Calculated properties

With PBEsol ΔSCF on r²SCAN+rVV10 geometries, we obtain for a surface Ga atom (bonded to 4 O, and to Cl of the adsorbate; 2.1 Å below the adsorbate-free surface's top heavy atom) beside intact adsorbed TiCl4 on bare, unpassivated amorphous InGaZnO4 (coverage = 0.86/nm2) (remark: its lab check passed, but had no case like this; one small patch, and a learned potential made the glass) a ΔBE(Ga 2p3/2) vs. the substrate peak of 0.56 eV.